First-principles data

ωB97X-D3(BJ) predicts that the gas-phase ligand exchange Ti(N(CH3)2)2Cl2 + AlH3 → TiH(N(CH3)2)2Cl + AlH2Cl has a Ti-H distance (new bond, first product) of 1.70 Å, a MBO(Ti–H) for the new bond in the first product of 0.93, a Hirshfeld stockholder charge on the first product's titanium atom of 0.43 e, a distance between the newly bonded Al and Cl atoms in the second product of 2.10 Å, a second-product Mayer bond order for the newly created Al–Cl bond of 1.18 and a charge on the aluminum centre in the second product by Hirshfeld partitioning of 0.52 e.
ωB97X-D3(BJ) predicts that the ligand-exchange pathway from Ti(CH3)Cl3 + AlH(CH3)2 to TiHCl3 + Al(CH3)3 in the gas phase has a Ti-H distance (new bond, first product) of 1.65 Å, a MBO(Ti–H) for the new bond in the first product of 0.97, a Hirshfeld stockholder charge on the first product's titanium atom of 0.44 e, a distance between the newly bonded Al and C atoms in the second product of 1.96 Å, a second-product Mayer bond order for the newly created Al–C bond of 1.05 and a charge on the aluminum centre in the second product by Hirshfeld partitioning of 0.59 e.
ωB97X-D3(BJ) gives the ligand-exchange pathway from TiH2Cl2 + BH3 to TiH3Cl + BH2Cl in the gas phase a Ti-H distance (new bond, first product) of 1.68 Å, a MBO(Ti–H) for the new bond in the first product of 0.97 and a Hirshfeld stockholder charge on the first product's titanium atom of 0.52 e.